Simulation summary

Task: estimate the MACE-MPA-0 (machine-learned potential) result for fluorite-type SiO$_2$ (Fm$\bar{3}$m).
Answer: energy relative to the P6222 structure 1147 meV/atom